First-principles data

[vdW-DF-C09] ScNiAl₂ (space group Cmcm): formation energy per atom = -0.67 eV/atom
[optPBE-vdW] BeHgZn₃S₃Te₂ (space group Cm): formation energy per atom = -0.56 eV/atom
[rSCAN] ordered In₀.₅Al₀.₅P₀.₂₅Sb₀.₇₅ (space group P3m1) (remark: doubtful: it includes the strain energy of another functional's geometry): formation energy per atom = -0.28 eV/atom
[PET-OMat-S (machine-learned potential)] Pt2SiGe2 (space group Cm): formation energy per atom = -0.27 eV/atom
[BEEF-vdW] GeMo₃C₃Sn (space group Amm2): formation energy per atom = 0.56 eV/atom
[SevenNet-0 (machine-learned potential)] zinc zirconate (space group Pnma): formation energy per atom = -2.48 eV/atom
[DFT-PBEsol] LiAgIn₂Se₂S₂ (space group C2): formation energy per atom = -0.65 eV/atom
[r²SCAN+D3(BJ)] LiSc₂BiO₆ (space group R3): formation energy per atom = -2.59 eV/atom
[DFT-HSE06] Zn2Sn2As3Sb (space group C2): formation energy per atom = -0.22 eV/atom
[DFT-PBEsol] BaCdO₂ (space group R3̄m): formation energy per atom = -1.77 eV/atom
[SCAN] HfSnS₃Se (space group Pm) (remark: doubtful: it includes the strain energy of another functional's geometry): formation energy per atom = -1.03 eV/atom
[PBEsol+D3] Ga₂SSe₂ (space group Imm2): formation energy per atom = -0.68 eV/atom